Simulation summary

HSE06 run on indium aluminum phosphide (InAl3P4) (No. 215), palladium in an interstitial position (Pd_i), alloy with ordered site occupancies finished: nearest-neighbour Pd–P distance, charge state +1 = 2.38 Å, nearest-neighbour Pd–P distance, charge state 0 = 2.52 Å